| Formula | Symmetry | Theory | Remark | Alloy formation enthalpy from the Fm-3m parent compounds Sr2HgGe and Ca2HgGe [meV atom⁻¹] |
|---|---|---|---|---|
| strontium calcium mercury germanide SrCa3Hg2Ge2 | P-4m2 | MACE-MPA-0 (machine-learned potential) | doubtful | 9.222 |